DFT results

According to r2SCAN+rVV10, CuInSiSe4 in I-4 (at 600 K) has a κL of 2.2 W m-1 K-1, a lattice thermal conductivity κ_pure of isotopically pure material of 2.3 W m-1 K-1, a κL at 100 nm grain size of 1.4 W m-1 K-1, a lattice thermal diffusivity of 1.4 mm²/s, a CV of 1.65 MJ/(m³ K) and an anharmonic linewidth/frequency (heat-capacity-weighted, %) of 4.3.

According to r2SCAN with spin–orbit coupling, conduction electrons in half-Heusler ScNiBi (remark: The undoped crystal's own electrons and holes change the coefficient by 10 μV/K or more up to 10¹⁹ per cm³ at 300 K, up to 10²⁰ at 600 K and up to 10²⁰ at 900 K, and the second set's often at heavier doping and lower temperature too. Those values, of which some even have their sign reversed, hang on the gap, and on giving electrons and holes the same relaxation time. HSE06 gives these bands a gap of 0.18 eV) has a S at carrier concentration 1e+18 cm⁻³ and T = 900 K of -6 μV K⁻¹, a S at carrier concentration 1e+19 cm⁻³ and T = 900 K of -24 μV K⁻¹, a S at carrier concentration 1e+20 cm⁻³ and T = 900 K of -165 μV K⁻¹ and a S at carrier concentration 1e+21 cm⁻³ and T = 900 K of -156 μV K⁻¹.

At the r2SCAN level, hexagonal PrZn5 in #191 shows an electron-phonon interaction constant λel-ph of 0.55, a proportion of the total e-ph coupling strength λ carried by the three lowest-lying branches of 46 %, a superconducting Tc without 4f moments of 1.2 K, a superconducting critical temperature Tc in anisotropic theory with 4f magnetism ignored of 1.4 K, a critical temperature Tc from McMillan's formula with 4f magnetism ignored of 1.3 K and an Allen-Dynes superconducting critical temperature in the absence of 4f moments of 1.4 K.

At the r2SCAN+U and HSE06 level, monoclinic Mn6OF11 in #8 shows a largest squared electromechanical coupling factor for thickness-shear vibration of 1.5 %, a maximum effective transverse piezoelectric coefficient e31,f of 0.39 C m⁻² and an energy harvesting figure of merit in the optimum orientation of 1.8 GPa.

At the r2SCAN level, monoclinic lanthanum zinc titanate in #14 (at 300 kelvin) shows a cubic force at classical thermal amplitudes (% of harmonic) of 15, a percentage of the inverse lifetime of heat-carrying phonons due to four-phonon collisions of 6 and a wave-like tunneling share of κL in percent of 16.

According to r2SCAN with spin–orbit coupling, conduction electrons in monoclinic La2GaN3 in #15 has a S at carrier concentration 1e+18 cm⁻³ and T = 300 K of -543 μV K⁻¹, a S at carrier concentration 1e+19 cm⁻³ and T = 300 K of -348 μV K⁻¹, a S at carrier concentration 1e+20 cm⁻³ and T = 300 K of -180 μV K⁻¹ and a S at carrier concentration 1e+21 cm⁻³ and T = 300 K of -68 μV K⁻¹.

At the r2SCAN+rVV10 level, UO2F2 in R-3m shows an E_f of -3.47 eV/atom. Experiment gives it a formation enthalpy of -1648.1 kJ/mol, or -3.4163 eV/atom (298.15 K).

At the r2SCAN level, monoclinic silver antimonate in #12 (at 300 kelvin) shows a median phonon group velocity (heat-carrying modes, κ_max direction) of 2.1 km/s and a median lifetime of phonons carrying heat along the best-conducting direction of 4.0 ps.

At the r2SCAN with spin–orbit coupling level, YMoB4 in Pbam (remark: The undoped crystal's own electrons and holes change the coefficient by 10 μV/K or more up to 10¹⁸ per cm³ at 300 K, up to 10¹⁹ at 600 K and up to 10²⁰ at 900 K, and the second set's often at heavier doping and lower temperature too. Those values, of which some even have their sign reversed, hang on the gap, and on giving electrons and holes the same relaxation time. r2SCAN usually makes a gap too narrow. HSE06 gives these bands a gap of 0.54 eV) shows an undoped thermopower S at 300 K with relaxation time inversely proportional to the DOS of 139 μV K⁻¹, an undoped thermopower S at 600 K with relaxation time inversely proportional to the DOS of 138 μV K⁻¹ and an undoped thermopower S at 900 K with relaxation time inversely proportional to the DOS of 105 μV K⁻¹.

According to r2SCAN+U, monoclinic Ag3Fe(AsO4)2 in #12 (remark: has imaginary modes; without LO-TO splitting) has a highest optical phonon frequency at Γ of 842 cm^-1.

At the r2SCAN with spin–orbit coupling level, mobile holes (h⁺) in tetragonal BaZrN2 in #129 shows a maximum power factor divided by relaxation time at 300 K with a Seebeck coefficient magnitude of at least 100 μV/K of 19 ×10¹⁰ W/(m K² s).

At the r2SCAN level, monoclinic GePN3 in #4 (at 300 kelvin) shows a frequency at which the normalised accumulated lattice thermal conductivity for 100 nm crystallites reaches 50% of 123 cm^-1 and a frequency at which the normalised accumulated lattice thermal conductivity for 100 nm crystallites reaches 90% of 236 cm^-1.

At the r2SCAN level, orthorhombic neodymium oxytungstate in #19 (at 300 kelvin) shows a cubic force at classical thermal amplitudes (% of harmonic) of 15, a percentage of the inverse lifetime of heat-carrying phonons due to four-phonon collisions of 4 and a wave-like tunneling share of κL in percent of 13.

At the HSE06 level, tetragonal PtScTaO6 in #102 shows an electronic contribution to the dielectric constant of 5.38, a refraction index of 2.32, a n_max − n_min of 0.164, an electronic zero-frequency reflectivity R(0) of 0.158 and an αel of 14.8 Å³ per formula unit.

At the HSE06 level, tetragonal lanthanum copper oxyselenide in #129 shows an electronic contribution to the dielectric constant of 6.46, a refraction index of 2.54, a n_max − n_min of 0.177, an electronic zero-frequency reflectivity R(0) of 0.190 and an αel of 11.2 Å³ per formula unit.

At the r2SCAN level, orthorhombic BiCd2O2(AsO4) in #36 shows a frequency of the strongest IR mode of 760 cm^-1, an IIR of the strongest band of 666 km/mol, a total intensity of the IR-active modes of 5926 km/mol and an ωLO,max of 830 cm^-1.